We ran hybrid DFT (HSE06) on a N–C defect pair (N$_\text{O}$–C$_\text{Al}$) in alpha-aluminium oxide in R-3c, No. 167 (spin-1/2 center with charge +1 and roughly C1 symmetry) (remark: this charge is never the stable one) and found that its total aluminum spin population is 0.01 electrons, its total carbon spin population is 0.01 electrons, its total nitrogen spin population is 0.62 electrons and its total oxygen spin population is 0.37 electrons.

When Si incorporated on the N sublattice (Si$_\text{N}$) in AlN (aluminum nitride) (charge q = +1, electron spin 1, symmetry ≈ Cs) is calculated with hybrid DFT (HSE06), the total aluminum spin population is 0.46 electrons, the total nitrogen spin population is 0.58 electrons and the total silicon spin population is 0.96 electrons.